{"formula": "1L-antimonene contacted by Pt(111)", "xc": "r²SCAN+rVV10 with HSE06 band edges", "remark": "this method failed a lab check: a barrier's change between two contacts, against spectra", "Schottky barrier to the conduction band [eV]": 0.961, "Schottky barrier to the valence band [eV]": 0.509}
{"formula": "In0.1875Al0.8125As0.3125P0.6875/GaP0.1875As0.8125, strained to GaAs (001)", "xc": "HSE06 + SOC", "conduction-band offset (GaP0.1875As0.8125 minus In0.1875Al0.8125As0.3125P0.6875) [eV]": 0.147, "valence-band offset (In0.1875Al0.8125As0.3125P0.6875 minus GaP0.1875As0.8125) [eV]": -0.675, "theoretical band gap E_g of In0.1875Al0.8125As0.3125P0.6875 [eV]": 1.987, "theoretical band gap E_g of GaP0.1875As0.8125 [eV]": 1.459}
{"formula": "F-43m TiPtGe(110)/P-43n Ag3PO4(110) heterojunction", "xc": "r²SCAN+rVV10 with HSE06 band edges", "valence-band offset (TiPtGe minus Ag3PO4) [eV]": 1.18, "conduction-band offset (TiPtGe minus Ag3PO4) [eV]": 0.92}
{"formula": "Pm-3m TbHg(100) on an I4/mmm Ca2ZnN2(001) substrate", "xc": "r²SCAN+rVV10", "shortest film–substrate distance [Å]": 2.24, "interface dipole Δ [eV]": 2.15}